DFT results

HSE06 on r²SCAN geometries gives an O atom (bonded to 1 In, 2 Ga and 1 Zn at 1.86 to 2.37 Å) in a-InGaZnO4 (defect-free, quenched sample 4) (remark: such values missed their lab check; a learned potential made the glass; the sign means little, as η is near 1) a ¹⁷O quadrupole coupling C_Q (eQV_zz/h) of 3.10 MHz.